Calculated properties

tetragonal NaS₂ [I4̄2d] by r2SCAN shifted to the HSE06 gap => absorption threshold for vertical transitions at α = 1 μm⁻¹ 3.25 eV, computed absorption onset relative to the band gap 0.16 eV, absorption threshold for vertical transitions at α = 10 μm⁻¹ 3.59 eV, optical absorption coefficient for vertical transitions at a wavelength of 589 nm 0.00 per μm, maximum theoretical PV efficiency for a 0.5-micrometer-thick absorber (direct absorption only) 2.6 %
monoclinic Lu(IO₃)F₂ [C2] by r2SCAN shifted to the HSE06 gap => absorption threshold for vertical transitions at α = 1 μm⁻¹ 5.42 eV, computed absorption onset relative to the band gap 0.05 eV, absorption threshold for vertical transitions at α = 10 μm⁻¹ 5.79 eV, optical absorption coefficient for vertical transitions at a wavelength of 589 nm 0.00 per μm, maximum theoretical PV efficiency for a 0.5-micrometer-thick absorber (direct absorption only) 0.0 %
PbInCrF6 [P-31c] by r2SCAN+U shifted to the HSE06 gap => absorption threshold for vertical transitions at α = 1 μm⁻¹ 3.15 eV, computed absorption onset relative to the band gap 0.03 eV, absorption threshold for vertical transitions at α = 10 μm⁻¹ 3.50 eV, optical absorption coefficient for vertical transitions at a wavelength of 589 nm 0.00 per μm, maximum theoretical PV efficiency for a 0.5-micrometer-thick absorber (direct absorption only) 3.0 %
triclinic C₁₁H₈BrN₃O [P1̄] by r2SCAN+rVV10 shifted to the HSE06 gap => absorption threshold for vertical transitions at α = 1 μm⁻¹ 3.17 eV, computed absorption onset relative to the band gap 0.07 eV, absorption threshold for vertical transitions at α = 10 μm⁻¹ 3.42 eV, optical absorption coefficient for vertical transitions at a wavelength of 589 nm 0.00 per μm, maximum theoretical PV efficiency for a 0.5-micrometer-thick absorber (direct absorption only) 2.9 %
triclinic C₂₁H₄₈N₃NaZn [P1] by r2SCAN+rVV10 shifted to the HSE06 gap => absorption threshold for vertical transitions at α = 1 μm⁻¹ 4.06 eV, computed absorption onset relative to the band gap 0.05 eV, absorption threshold for vertical transitions at α = 10 μm⁻¹ 5.56 eV, optical absorption coefficient for vertical transitions at a wavelength of 589 nm 0.00 per μm, maximum theoretical PV efficiency for a 0.5-micrometer-thick absorber (direct absorption only) 0.0 %
rhombohedral SmUO₄ [R3̄m] by r2SCAN+U shifted to the HSE06 gap (remark: 4f levels left out) => absorption threshold for vertical transitions at α = 1 μm⁻¹ 2.97 eV, computed absorption onset relative to the band gap 0.23 eV, absorption threshold for vertical transitions at α = 10 μm⁻¹ 4.77 eV, optical absorption coefficient for vertical transitions at a wavelength of 589 nm 0.00 per μm, maximum theoretical PV efficiency for a 0.5-micrometer-thick absorber (direct absorption only) 4.3 %
monoclinic C₅H₄OS₃ [P2₁/c] by r2SCAN+rVV10 shifted to the HSE06 gap => absorption threshold for vertical transitions at α = 1 μm⁻¹ 3.64 eV, computed absorption onset relative to the band gap 0.07 eV, absorption threshold for vertical transitions at α = 10 μm⁻¹ 3.70 eV, optical absorption coefficient for vertical transitions at a wavelength of 589 nm 0.00 per μm, maximum theoretical PV efficiency for a 0.5-micrometer-thick absorber (direct absorption only) 0.7 %
monoclinic Sb₃O₄Cl [P2/c] by r2SCAN shifted to the HSE06 gap => absorption threshold for vertical transitions at α = 1 μm⁻¹ 4.18 eV, computed absorption onset relative to the band gap 0.26 eV, absorption threshold for vertical transitions at α = 10 μm⁻¹ 4.36 eV, optical absorption coefficient for vertical transitions at a wavelength of 589 nm 0.00 per μm, maximum theoretical PV efficiency for a 0.5-micrometer-thick absorber (direct absorption only) 0.0 %
orthorhombic C₂H₅N₃O₄S₂ [P2₁2₁2₁] by r2SCAN+rVV10 shifted to the HSE06 gap => absorption threshold for vertical transitions at α = 1 μm⁻¹ 5.31 eV, computed absorption onset relative to the band gap 0.02 eV, absorption threshold for vertical transitions at α = 10 μm⁻¹ 5.33 eV, optical absorption coefficient for vertical transitions at a wavelength of 589 nm 0.00 per μm, maximum theoretical PV efficiency for a 0.5-micrometer-thick absorber (direct absorption only) 0.0 %
rhombohedral CaMgSc₄O₈ [R3m] by r2SCAN shifted to the HSE06 gap => absorption threshold for vertical transitions at α = 1 μm⁻¹ 6.01 eV, computed absorption onset relative to the band gap 0.36 eV, absorption threshold for vertical transitions at α = 10 μm⁻¹ 6.21 eV, optical absorption coefficient for vertical transitions at a wavelength of 589 nm 0.00 per μm, maximum theoretical PV efficiency for a 0.5-micrometer-thick absorber (direct absorption only) 0.0 %
monoclinic C₂H₃F₂NO [P2₁/c] by r2SCAN+rVV10 shifted to the HSE06 gap => absorption threshold for vertical transitions at α = 1 μm⁻¹ 6.29 eV, computed absorption onset relative to the band gap 0.14 eV, absorption threshold for vertical transitions at α = 10 μm⁻¹ 6.69 eV, optical absorption coefficient for vertical transitions at a wavelength of 589 nm 0.00 per μm, maximum theoretical PV efficiency for a 0.5-micrometer-thick absorber (direct absorption only) 0.0 %
Rb2KMg2F7 [I4/mmm] by r2SCAN shifted to the HSE06 gap => absorption threshold for vertical transitions at α = 1 μm⁻¹ 9.03 eV, computed absorption onset relative to the band gap 0.20 eV, absorption threshold for vertical transitions at α = 10 μm⁻¹ 10.37 eV, optical absorption coefficient for vertical transitions at a wavelength of 589 nm 0.00 per μm, maximum theoretical PV efficiency for a 0.5-micrometer-thick absorber (direct absorption only) 0.0 %
maghrebite (MgAl₂(AsO₄)₂(OH)₂·8H₂O) by r2SCAN shifted to the HSE06 gap => absorption threshold for vertical transitions at α = 1 μm⁻¹ 6.87 eV, computed absorption onset relative to the band gap 0.57 eV, absorption threshold for vertical transitions at α = 10 μm⁻¹ 7.40 eV, optical absorption coefficient for vertical transitions at a wavelength of 589 nm 0.00 per μm, maximum theoretical PV efficiency for a 0.5-micrometer-thick absorber (direct absorption only) 0.0 %
monoclinic KLiMnO₂ [C2/m] by r2SCAN+U shifted to the HSE06 gap => absorption threshold for vertical transitions at α = 1 μm⁻¹ 3.43 eV, computed absorption onset relative to the band gap 0.14 eV, absorption threshold for vertical transitions at α = 10 μm⁻¹ 5.35 eV, optical absorption coefficient for vertical transitions at a wavelength of 589 nm 0.00 per μm, maximum theoretical PV efficiency for a 0.5-micrometer-thick absorber (direct absorption only) 1.7 %
K2CoF5 [Pmmm] by r2SCAN+U shifted to the HSE06 gap => absorption threshold for vertical transitions at α = 1 μm⁻¹ 4.79 eV, computed absorption onset relative to the band gap 0.73 eV, absorption threshold for vertical transitions at α = 10 μm⁻¹ 4.83 eV, optical absorption coefficient for vertical transitions at a wavelength of 589 nm 0.00 per μm, maximum theoretical PV efficiency for a 0.5-micrometer-thick absorber (direct absorption only) 0.0 %
triclinic Li₂FeCrO₄ [P1̄] by r2SCAN+U shifted to the HSE06 gap => absorption threshold for vertical transitions at α = 1 μm⁻¹ 3.01 eV, computed absorption onset relative to the band gap 0.11 eV, absorption threshold for vertical transitions at α = 10 μm⁻¹ 3.39 eV, optical absorption coefficient for vertical transitions at a wavelength of 589 nm 0.00 per μm, maximum theoretical PV efficiency for a 0.5-micrometer-thick absorber (direct absorption only) 4.2 %